Calculated properties

Compound & Symmetry & Case & Theory & Reaction energy for hydrolysis to H$_{2}$Se [eV per H₂O] \\
\hline
In7SbSe20 & Cm & anion: Se & r2SCAN+rVV10 & 0.17 \\